Calculated properties

crystal  space group  functional  me* (DOS) [m0]  CB effective density of states at 300 K [cm⁻³]  E_CB2 − E_CB1 [eV]  mh* [m0]  valence-band density-of-states effective mass [m0]  effective density of states in the valence band at 300 K [cm⁻³]
Cs2RaNb2O7  C2/m  DFT-r2SCAN  2.0  7.1e+19  0.05  3.7  6.1  3.8e+20